Calculated properties

When Re6GaIr (P4/nmm) (2 + 2 superlattice) is calculated with r²SCAN, the ΔHf is 0.1 eV/atom.
When YNiC2 (Amm2) is calculated with r2SCAN+rVV10, the ΔHf is -0.5 eV/atom.
We ran PET-OMat-S (machine-learned potential) on LaRhAs (I41md) and found that its ΔHf is -1.1 eV/atom.
When ZrPtGe (F-43m) is calculated with PET-OMat-S (machine-learned potential), the ΔHf is -1.0 eV/atom.
When Ta2Nb2CN2 (Pmm2) (2 + 2 superlattice) is calculated with PET-OMat-S (machine-learned potential), the ΔHf is -0.8 eV/atom.
We ran WC on CaMg2Sb2 (P-3m1) and found that its ΔHf is -0.7 eV/atom.
We ran PBE+D3(BJ) on VGeSe4 (P-3m1) (2 + 2 superlattice) and found that its ΔHf is -0.4 eV/atom.
We ran MACE-MPA-0 (machine-learned potential) on antifluorite Na2O and found that its ΔHf is -1.3 eV/atom. Experiment gives it a formation enthalpy of -430.6 kJ/mol (C1 type, 298 K).
When Hf2Mo2CN3 (P3m1) is calculated with GGA-PBEsol, the ΔHf is -0.8 eV/atom.
When AlGaAsSb (Pm) (2 + 2 superlattice) is calculated with PET-OMAD-S (machine-learned potential), the ΔHf is -0.2 eV/atom.
When In4N2SbAs (Pmm2) (1 + 1 superlattice) is calculated with optB88-vdW, the ΔHf is 0.1 eV/atom.
We ran GGA-PBE on InBN2 (P3m1) (remark: doubtful: it includes the strain energy of another functional's geometry) and found that its ΔHf is 0.2 eV/atom.
When ordered In0.5Al0.5Sb (R3m) is calculated with r²SCAN, the ΔHf is -0.2 eV/atom.
We ran DFT-LDA on CuCoNiGe2 (Pm) (2 + 2 superlattice) (remark: doubtful: it includes the strain energy of another functional's geometry) and found that its ΔHf is -0.2 eV/atom.
When Cu3TeSe (Pm) (2 + 2 superlattice) is calculated with PET-OMat-S (machine-learned potential), the ΔHf is -0.1 eV/atom.
We ran SCAN on Mo6SiGe (Pm-3) (1 + 1 superlattice) (remark: doubtful: it includes the strain energy of another functional's geometry) and found that its ΔHf is -0.2 eV/atom.